Calculated properties

## TaMo in No. 221, lattice fixed to that of WMo
revPBE results
DOS within ~0.2 eV of E_F: 0.559 states/eV per atom
mean Fermi velocity ⟨v_F⟩: 8.369 10⁵ m/s
isotropically averaged Drude plasma energy: 8.336 eV
directionally averaged resistivity–mean free path product: 6.531 10⁻¹⁶ Ω m²

## tantalum phosphide in No. 187, lattice fixed to that of MoP
r2SCAN results
DOS within ~0.2 eV of E_F: 0.140 states/eV per atom
isotropically averaged Drude plasma energy: 2.503 eV
intraband plasma energy for polarisation parallel to the basal plane: 2.291 eV
intraband plasma frequency ω_p (E ∥ c): 2.881 eV
directionally averaged resistivity–mean free path product: 41.72 10⁻¹⁶ Ω m²
ρλ perpendicular to the c-axis: 49.38 10⁻¹⁶ Ω m²

## AgCuIn2 in No. 164
PBE results
DOS within ~0.2 eV of E_F: 0.425 states/eV per atom
mean Fermi velocity ⟨v_F⟩: 10.44 10⁵ m/s

## L10 PtZn, pressure: 7.5 GPa
optB88-vdW results
DOS within ~0.2 eV of E_F: 0.220 states/eV per atom
mean Fermi velocity ⟨v_F⟩: 11.34 10⁵ m/s